DFT results

| Compound | Symmetry | System | expt. | Method | Remark | Result |
|---|---|---|---|---|---|---|
| Mg5HfAg4 | P4/mmm | (110) surface, 4.5 Å film | - | HSE | doubtful | density of states N(E) averaged over approximately E_F ± 0.2 eV 0.530 states/eV per atom |
| rhombohedral cadmium bromide (CdBr2) | R-3m, #166 | 2D slab, layer count 2 | - | LDA | - | electron effective mass 0.28 m_0 |
| tetragonal CaFe2Si2(101) surface | I4/mmm, #139 | 7.2 Å thick film | - | r²SCAN | - | magnetic moment per atom 0.77 Bohr magnetons per atom |
| tetragonal Cr8Rh(101) surface | I4/mmm, #139 | 5.4 Å thick film | - | HSE | - | work function φ 4.01 eV |
| monoclinic Ga5Al2P4Sb3 | Cm, #8 | substitutional Ge impurity at the Sb site (GeSb) (site 2 of 3), 1 in every 9 substituted | - | HSE | - | computed E_gap (HOMO-LUMO) 0.000 eV |
| monoclinic lanthanum sulfide (La2S3) | C2/m, #12 | (010) surface plane, 18.9 Å thick film | bulk La2S3 (phase not stated): band gap 2.91 eV | HISS | - | computed electronic band gap 3.41 eV |
| orthorhombic LaCuIn2 | Cmcm, #63 | - | - | PET-OMat-S (machine-learned potential) | - | formation energy from the elements -0.38 eV atom⁻¹ |
| orthorhombic SrPbGe | Pnma, #62 | - | - | GGA-PBEsol | - | computed electronic band gap 0.00 eV |
| monoclinic AgCuGeSe3(010) surface | Cc, #9 | 12.1 Å thick film | - | r²SCAN | - | CBM depth below vacuum 4.82 eV |
| tetragonal YPt2Cu | P4/mmm, #123 | neutral H at an interstitial site (H_i), 32 atoms per supercell | - | GGA-PBEsol | - | density of states N(E) averaged over approximately E_F ± 0.4 eV 0.202 states/eV per atom |
| hexagonal TbGa2 | P6/mmm, #191 | - | - | HSE | - | magnetic moment per atom 2.08 Bohr magnetons per atom |
| trigonal Co2AlSi2 | P-3m1, #164 | substitutional Au impurity at the Co site (AuCo), 1 in every 12 substituted | - | OFR2 | - | density of states N(E) averaged over approximately E_F ± 0.4 eV 0.261 states/eV per atom |
| D019 WIr3 | - | - | - | optB88-vdW | - | density of states N(E) averaged over approximately E_F ± 0.2 eV 0.557 states/eV per atom |
| monoclinic CaY2HfAs4 | P2/m, #10 | substitutional Sc impurity at the Hf site (ScHf), 1 in every 4 substituted | - | r²SCAN | - | substitutional energy -0.40 eV |
| rhombohedral BaCuZnAl | R3m, #160 | substitutional Si impurity at the Al site (SiAl), 1 in every 8 substituted | - | r²SCAN | - | unit-cell parameter a 4.335 Å; lattice constant c 17.55 Å; average distance from the dopant site to its 6 nearest neighbors 2.525 Å; per-atom volume change ΔV/V_0 -0.898 % |
| tetragonal RuPtGa2 | P4/mmm, #123 | - | - | r²SCAN | - | density of states N(E) averaged over approximately E_F ± 0.4 eV 0.288 states/eV per atom |
| monoclinic Ga4Al2P3As3 | Pm, #6 | neutral Al-on-As antisite defect (AlAs) (site 1 of 3), 24 atoms per supercell, pure elements as reference | - | GGA-PBEsol | - | formation energy 3.29 eV |
| tetragonal AuAg2S2 | I4/mmm, #139 | - | - | r²SCAN | - | atomic volume 20.8 Å3/atom |
| trigonal Na3CrCl6 | P-31c, #163 | substitutional Br impurity at the Cl site (BrCl), 1 in every 24 substituted | - | MACE-MPA-0 (machine-learned potential) | - | substitutional energy 0.44 eV |
| orthorhombic beryllium silicon nitride | Pna2_1, #33 | substitutional Ir impurity at the Be site (IrBe), 1 in every 8 substituted | - | GGA-PBEsol | - | total magnetization of the cell 3 μB; maximum site-projected spin moment 1.214 μB |
| cubic ThPdPb | F-43m, #216 | substitutional Ir impurity at the Pd site (IrPd), 1 in every 8 substituted | - | HSE | doubtful: it includes the strain energy of another functional's geometry | substitutional energy 0.60 eV |
| hexagonal Au3Ag(11-20) surface | P-6m2, #187 | 8.6 Å thick film | - | LDA | - | work function φ 5.07 eV |
| tetragonal Pt3Al | P4/mbm, #127 | substitutional Ag impurity at the Al site (AgAl), 1 in every 8 substituted | - | GAM | doubtful: it includes the strain energy of another functional's geometry | substitutional energy 3.03 eV |
| triclinic Bi6S11I | P1, #1 | middle pair | - | MS-PBEl | doubtful: it includes the strain energy of another functional's geometry | energy of the pair relative to the two isolated defects -1.121 eV |